DFT results

Crystal & Space group & Case & Functional & Remark & Result \\
\hline
Ti4Ru5Al & P4/mmm, #123 & - & OFR2 & doubtful: it includes the strain energy of another functional's geometry & heat of formation -0.79 eV/atom \\
BaLa2S4 & Cmcm, #63 & neutral fluorine interstitial defect (F_i), 28-atom supercell & GGA-PBEsol & doubtful: the moment doesn't fit the electron count, so bands are partly filled on this k-mesh & total spin magnetic moment of the cell 0.518 Bohr magnetons; largest on-site spin moment 0.086 Bohr magnetons \\
Ti2Ir9Ni & P4/mmm, #123 & neutral iridium vacancy defect (Vac_Ir) (site 3 of 4), 48-atom supercell & r²SCAN & - & mean outward relaxation of the nearest neighbours around the defect -0.026 Å; maximum change in position of a host atom 0.049 Å \\
CdHg3Te4 & Pmn21 & Sb substituting for Te (site 2 of 3), 1 in 16 & PET-OMAD-S (machine-learned potential) & - & energy of substitution 0.84 eV \\
YGeBi & Cmcm, #63 & (001) facet, d_slab = 12.4 Å & HSE & doubtful: it includes the strain energy of another functional's geometry & γ_surf 0.68 J/m² \\
Y2CI2 & R-3m, #166 & neutral yttrium vacancy defect (Vac_Y), 35-atom supercell & HSE06+D3(BJ) & - & calculated energy of the lowest unoccupied state relative to the highest occupied state 0.589 eV; total spin magnetic moment of the cell 3 Bohr magnetons; largest on-site spin moment 0.606 Bohr magnetons \\
Zr3GeN & Cmcm, #63 & substitutional hafnium on the zirconium site (Hf_Zr) (14-fold site), sublattice concentration 1/18 & GGA-PBEsol & - & electronic density of states near the Fermi level (within about 0.4 eV) 0.468 states/eV per atom \\
W2Ir9Pd & P4/mmm & Cu substituting for Pd, 1 in 4 & r²SCAN & - & electronic density of states near the Fermi level (within about 0.4 eV) 0.606 states/eV per atom \\
Co3Cu & P4/mmm, #123 & neutral cobalt vacancy defect (Vac_Co) (next to 12 Co), 32-atom supercell & PBEsol+DMFT & - & largest persistent d-electron local moment in the paramagnet 0.965 Bohr magnetons; largest instantaneous d-shell moment m_inst 1.652 Bohr magnetons \\
Hf5TiC2N4 & C2/m, #12 & - & r²SCAN & - & heat of formation -1.76 eV/atom \\
Sc3SiSe & P21/m & (100) surface, 14.9 Å film & LDA & doubtful: it includes the strain energy of another functional's geometry & γ_surf 1.00 J/m² \\
YAgCuIn & F-43m, #216 & (110) facet, d_slab = 7.1 Å & PET-OMat-S (machine-learned potential) & - & γ_surf 0.96 J/m² \\
TiV3O8 & P1 & Fe substituting for V (site 1 of 3), 1 in 9 & r²SCAN & - & total spin magnetic moment of the cell 12 Bohr magnetons; largest on-site spin moment 3.916 Bohr magnetons \\
Ti3Mo2Pt & Cmmm, #65 & - & r²SCAN & - & average volume per atom 15.5 Å³ per atom \\
CoRhAs2 & P2_1/m, #11 & (010) facet, d_slab = 7.0 Å & GGA-PBEsol & - & work function 5.13 eV \\
K2NaTiOF5 & I4mm & (100) surface, 8.8 Å film & r²SCAN & - & calculated VBM–CBM gap 4.22 eV \\
Ag2BiSbF8 & I4/mmm, #139 & - & LDA & - & effective mass of electrons 0.48 m0 \\
SrNiSn2Pb & Imm2 & - & r²SCAN & - & heat of formation -0.39 eV/atom \\
BaCo2Ga5 & Immm, #71 & (100) facet, d_slab = 10.1 Å & GGA-PBEsol & - & work function 3.96 eV \\
Zr4CuP & P4/mcc & C substituting for P, 1 in 4 & r²SCAN & - & a 6.433 Å; lattice parameter c 5.358 Å; average distance from the impurity site to the 10 nearest atoms 2.666 Å; change in average atomic volume -1.932 % \\
Co2AgCu & I4/mmm & (100) surface, 8.9 Å film & GGA-PBEsol & - & largest on-site spin moment 1.880 Bohr magnetons \\
K3Pt2O4 & Cmcm, #63 & neutral platinum vacancy defect (Vac_Pt) (site 2 of 2), 36-atom cell, chemical potentials of the pure elements & r2SCAN+SOC & - & E_f 2.00 eV \\
Bi2OS2 & Cmme, #67 & substitutional antimony on the sulfur site (Sb_S) (4-fold site), sublattice concentration 1/12 & EV93 & doubtful: the moment doesn't fit the electron count, so bands are partly filled on this k-mesh & total spin magnetic moment of the cell 0.503 Bohr magnetons; largest on-site spin moment 0.129 Bohr magnetons \\
Cs2N3Br & P4/mbm, #127 & - & HSE & - & average volume per atom 28.7 Å³ per atom \\